Calculated properties

BiSbIn2O6 (Pmn21, orthorhombic), [001] axis strained by +2%, remaining dimensions unchanged
functional: PBEsol
lowest zone-centre optic mode frequency (negative when imaginary): 66.20 cm^-1
average high-frequency dielectric constant: 6.387
orientationally averaged refractive index in the long-wavelength limit: 2.527

MnHgCl2 (C2/m), +2.4% biaxial strain in the (010) plane, other dimensions held
functional: HSE06
remark: doubtful: it relaxed to a cell whose proportions differ from the given one's by over 8%
theoretical bandgap energy: 2.71 eV